Simulation summary

[r2SCAN+rVV10] chalcopyrite CdSiAs2 (space group I-42d), temperature: 300, grain: 50: κ_lat of a polycrystal with 50 nm grains normalised to the single-crystal value (vdW-corrected r2SCAN, T = 300 K) = 33 %
[r2SCAN+rVV10] ordered Ga0.5Al0.5Sb (space group R3m, #160): κ_lat of a polycrystal with 50 nm grains normalised to the single-crystal value (vdW-corrected r2SCAN, T = 300 K) = 19 %